1. CrThS3(001) surface in No. 62, outermost layer 2 S, subsurface S, from the bulk band edges: DFT (r2SCAN) valence band maximum below the vacuum level 4.34 eV
2. BiScV2O8(11-20) surface in No. 164, outermost layer 2 O, subsurface BiScV2O4, from the bulk band edges: hybrid DFT (HSE06) CBM depth below vacuum 4.76 eV
3. TiTa3O6 in R-3, (21-34) surface, ending in TiO2 (out of TiTa3O6) over TaO2 (out of TiTa3O6), TiTa2O4 (out of TiTa3O6), Ta3O4 (out of TiTa3O6) and TiTa3O6: r2SCAN+U surface formation energy 1.36 J m⁻²
4. Mg2SnSiAs4 in No. 82, small electron polaron: r2SCAN+rVV10 (remark: no self-trapped carrier was found) stabilisation energy of the self-trapped state 0.00 eV
5. Ca2Rh5B4 in No. 69, V_Rh× center, Wyckoff 8e, x = 0.25, y = 0.25, z = 0, rhodium-rich growth conditions: DFT (r2SCAN) unrelaxed E_form 3.05 eV, ΔM_net 0.0 μB
6. Ba3Mg2As4 in C2/m, (100) surface, ending in half a plane of Ba over As: r2SCAN+rVV10 electron work function 1.70 eV
7. Sr3Al3Ge2SbO14 in P321, Si on Sb's site: hybrid DFT (HSE06) (+1/0) defect level above the top of the valence band 0.50 eV, (+1/0) defect level below the bottom of the conduction band 4.97 eV, (0/-1) defect level above the top of the valence band 1.61 eV, (0/-1) defect level below the bottom of the conduction band 3.86 eV
8. Zn2SiO4(301) surface in No. 121, outermost layer O (out of ZnO), subsurface a half-occupied layer of O, Zn (out of ZnO) and Si: DFT (r2SCAN) occupied surface-state energy referenced to the valence band top 0.70 eV, azimuthally averaged tensile surface stress -0.9 N/m